Calculated properties

compound & space group & case & functional & remark & result \\
\hline
Ta2Nb3Ru5 & P2/m & Hf substituting for Ta, 1 in 6 & r²SCAN & - & a 6.935 Å; unit cell dimension b 3.090 Å; lattice constant c 7.430 Å; avg. dopant–NN distance (8 neighbors) 2.697 Å; relative change in mean atomic volume 0.382 % \\
CaFePN(100) slab & P4/nmm & 7.3 Å thick layer & r²SCAN & - & N(E) within ~0.2 eV of E_F 0.239 states/eV per atom; spin polarization near E_F -9.39 %; maximum spin magnetic moment on a single atom 2.070 μB \\
MgNiO3 & R-3 & - & PBEsol+DMFT & - & maximum long-time d-shell magnetic moment in the paramagnetic phase 0.016 μB; maximum instantaneous local moment of a d shell 1.174 μB \\
Rh3Al & P4/mbm & Pb-for-Al substitution, 1/8 substitution & r²SCAN & - & ΔE_sub 2.63 eV \\
U3Pd3Sb4 & I-43d & Si-for-Sb substitution, 6.25% Si doping & TASK & - & cell spin magnetic moment 24.99 μB; maximum spin magnetic moment on a single atom 2.255 μB \\
La2PtCu3Al4 & C222 & Sn-for-Al substitution (site 2 of 3), 1/12 substitution & PET-OMat-S (machine-learned potential) & - & ΔE_sub -0.20 eV \\
BaGaBO3F2 & P63/m & Cd-for-Ga substitution, 1/6 substitution & OFR2 & - & calculated widest gap in the density of states around E_F 4.572 eV; calculated E_LUMO − E_HOMO 0.000 eV \\
RbMnAs & P4/nmm & neutral vacant Rb site, 24-atom host supercell & PBEsol & - & N(E) within ~0.4 eV of E_F 0.530 states/eV per atom; cell spin magnetic moment 0.000 μB; maximum spin magnetic moment on a single atom 3.221 μB \\
NbMoS3Se & P1 & Cl-for-Se substitution, 1/6 substitution & rVV10 & - & N(E) within ~0.4 eV of E_F 0.519 states/eV per atom \\
CsBiSe2 & R-3m & Sn-for-Bi substitution, 1/7 substitution & PBEsol+D3(BJ) & - & cell spin magnetic moment 1 μB; maximum spin magnetic moment on a single atom 0.222 μB \\
rhombohedral Al4C3 & - & Ge-for-C substitution (5-fold site), 1/27 substitution & HSE06 & - & ΔE_sub 4.51 eV \\
In2Bi2Se5 & P-3m1 & neutral antisite In on the Se sublattice (next to 3 Bi and 3 In), 36-atom host supercell & HSE06+D3(BJ) & - & calculated E_LUMO − E_HOMO 0.000 eV \\
TiAuZn2(110) slab & F-43m & 6.6 Å thick layer & PET-OMat-S (machine-learned potential) & - & E_surf 1.16 J m⁻² \\
VPt3 & Pm-3m & Lu-for-vanadium substitution, 1/8 substitution & r²SCAN & - & N(E) within ~0.4 eV of E_F 0.819 states/eV per atom; spin polarization near E_F 57.15 %; maximum spin magnetic moment on a single atom 1.806 μB \\
LaAuS2 & Pbcm & - & HSE06 & - & calculated widest gap in the density of states around E_F 2.052 eV; calculated E_LUMO − E_HOMO 2.052 eV \\
Ti2CrTa3C6 & C2/m & neutral Cr-on-Ta antisite (site 1 of 2), 24-atom cell & PBEsol & - & average outward relaxation of the first-neighbor shell around the defect -0.040 Å; maximum atomic displacement in the host lattice 0.098 Å \\
cubic pyrochlore Ca2Nb2O7 & - & Y-for-Ca substitution, 1/8 substitution & GAM & doubtful: it includes the strain energy of another functional's geometry & ΔE_sub -0.84 eV \\
MgLa2(001) slab & Cmcm & 11.4 Å thick layer & HSE06 & doubtful: the cells may differ in a second way, such as a distortion that only some of them made, so their differences needn't come from the stated change & WF 3.12 eV \\
SrPdSn3 & I4mm & Zr-for-Sr substitution, 1/5 substitution & r2SCAN+SOC & doubtful: it includes the strain energy of another functional's geometry & ΔE_sub 2.85 eV \\
NbCo2(10-10) slab & P63/mmc & 12.2 Å thick layer & HSE06 & doubtful & WF 4.09 eV \\
Pb3CdTe4 & R-3m & (11-20) surface, 9.0 Å film & PBEsol & - & electron affinity 4.00 eV \\
CsOsF6 & R-3m & - & mBEEF & - & average volume per atom 18.8 Å^3/atom \\
NiCu3 & Pm-3m & - & PBEsol & - & N(E) within ~0.4 eV of E_F 0.702 states/eV per atom \\
Zr3W3N4(100) slab & C2 & 15.7 Å thick layer & r2SCAN+SOC & doubtful: it includes the strain energy of another functional's geometry & E_surf 2.04 J m⁻² \\
TiFe2Al5 & I4/mmm & (100) surface, 5.9 Å film & PBEsol & - & N(E) within ~0.2 eV of E_F 0.897 states/eV per atom; spin polarization near E_F -42.43 %; maximum spin magnetic moment on a single atom 2.039 μB \\
Mn2CuAs2O8 & P-1 & - & LDA & doubtful: the moment doesn't fit the electron count, so bands are partly filled on this k-mesh & maximum spin magnetic moment on a single atom 4.651 μB \\
FePt4Pd & P4/mmm & - & HISS & - & calculated electronic band gap 0.00 eV \\
Sc2In2GaN5 & R-3m & neutral vacant In site, 30-atom host supercell & BLYP & doubtful: the moment doesn't fit the electron count, so bands are partly filled on this k-mesh & cell spin magnetic moment 1.726 μB; maximum spin magnetic moment on a single atom 0.465 μB \\
HfTiTe4 & P2/m & - & PET-OMat-S (machine-learned potential) & doubtful: it includes the strain energy of another functional's geometry & enthalpy of formation -0.75 eV/atom \\
MoNiCu & P-6m2 & (11-20) surface, 8.2 Å film & PBEsol & - & N(E) within ~0.2 eV of E_F 1.109 states/eV per atom \\
Y3Pd3Ag2(10-11) slab & P63/mcm & 6.6 Å thick layer & HSE06 & - & calculated electronic band gap 0.00 eV \\
AuAg5(101) slab & P4/mmm & 11.2 Å thick layer & HSE06 & - & WF 4.17 eV \\